Calculated properties

Ga<sub>2</sub>CS [P3m1, No. 156] | DFT (LDA) | lowest optical phonon at the zone centre (negative if imaginary) 98.62 cm⁻¹
WO3 [P-421m], +1% uniaxial strain along [110] | MACE-MPA-0 (machine-learned potential) | lowest optical phonon at the zone centre (negative if imaginary) 35.51 cm⁻¹
TiGa<sub>3</sub>In<sub>2</sub>Sb<sub>6</sub> [Pmm2, No. 25] | PET-OMat-S (machine-learned potential) | lowest optical phonon at the zone centre (negative if imaginary) 29.81 cm⁻¹
SnTiCa<sub>2</sub>O<sub>6</sub> [Pmm2, No. 25] | rigid-ion Morse (force field) (remark: doubtful) | lowest optical phonon at the zone centre (negative if imaginary) 72.15 cm⁻¹
BiSbSe<sub>3</sub>, 2D form | DFT (LDA) | lowest optical phonon at the zone centre (negative if imaginary) 50.12 cm⁻¹
MnP-type palladium monosilicide | PET-OMat-S (machine-learned potential) | lowest optical phonon at the zone centre (negative if imaginary) 81.88 cm⁻¹
SrTi2SnO6 [Fm-3m] | SevenNet-0 (machine-learned potential) | lowest optical phonon at the zone centre (negative if imaginary) -191.8 cm⁻¹
Ni<sub>3</sub>PdSi<sub>4</sub> [Pm, No. 6] | GFN1-xTB (tight binding) (remark: doubtful: it relaxed to a cell whose proportions differ from the given one's by over 8%) | lowest optical phonon at the zone centre (negative if imaginary) 72.15 cm⁻¹
tantalum phosphide [I4<sub>1</sub>md, No. 109] | DFT-r2SCAN | lowest optical phonon at the zone centre (negative if imaginary) 141.4 cm⁻¹
PbGeSSe [R3m, No. 160] | PET-OMAD-S (machine-learned potential) | lowest optical phonon at the zone centre (negative if imaginary) 26.71 cm⁻¹
cubic NaMoS3 (sodium molybdenum sulfide) [Pm-3m, #221], P = 1.5 GPa | DFT (LDA) | lowest optical phonon at the zone centre (negative if imaginary) -48.00 cm⁻¹
CrBC [P-6m2, No. 187] | PET-OMat-S (machine-learned potential) | lowest optical phonon at the zone centre (negative if imaginary) -189.8 cm⁻¹
Ga<sub>2</sub>CuInO<sub>4</sub> [P-6m2, No. 187] | PET-OMAD-S (machine-learned potential) | lowest optical phonon at the zone centre (negative if imaginary) 47.64 cm⁻¹
SiSSe [P3m1], +0.75% shear strain between [1-100] and [0001] | PBE+D3(BJ) | lowest optical phonon at the zone centre (negative if imaginary) 177.8 cm⁻¹ | mean electronic relative permittivity 8.595 | long-wavelength refractive index (mean over directions) 2.932
LiInB2C2 [P-3m1] | PET-OMat-S (machine-learned potential) | lowest optical phonon at the zone centre (negative if imaginary) -72.01 cm⁻¹
Cu<sub>3</sub>SbS<sub>4</sub> [I-43m, No. 217] | PET-MAD-S 1.6 (machine-learned potential) | lowest optical phonon at the zone centre (negative if imaginary) -88.19 cm⁻¹
AgCsGe<sub>2</sub>Cl<sub>6</sub> [P4/mmm, No. 123] | MACE-MPA-0 (machine-learned potential) | lowest optical phonon at the zone centre (negative if imaginary) -114.5 cm⁻¹
Ga<sub>3</sub>AsSb<sub>2</sub> [I-4m2, No. 119] | PET-MAD-S 1.6 (machine-learned potential) | lowest optical phonon at the zone centre (negative if imaginary) 63.63 cm⁻¹
Sn<sub>2</sub>AlPtLa<sub>2</sub> [Imm2, No. 44] | DFT-PBE | lowest optical phonon at the zone centre (negative if imaginary) -29.92 cm⁻¹
WTi [Cmmm, No. 65], +1% isotropic strain within the (010) plane | PET-OMAD-S (machine-learned potential) | lowest optical phonon at the zone centre (negative if imaginary) 126.1 cm⁻¹
Ge8S3Se2Te3 [C2/m] | SevenNet-l3i5 (machine-learned potential) | lowest optical phonon at the zone centre (negative if imaginary) -99.36 cm⁻¹
sudburyite (palladium antimonide) [P6<sub>3</sub>/mmc, No. 194], +3% isotropic strain within the (10-10) plane | DFT-PBE | lowest optical phonon at the zone centre (negative if imaginary) 76.45 cm⁻¹
moncheite (platinum ditelluride), biaxially strained by +2% in the (10-10) plane, cell otherwise fixed | rev-vdW-DF2 | lowest optical phonon at the zone centre (negative if imaginary) 100.0 cm⁻¹
Sr2BiAsO6 [I4/m] | MACE-MPA-0+D3(BJ) (machine-learned potential) | lowest optical phonon at the zone centre (negative if imaginary) -78.54 cm⁻¹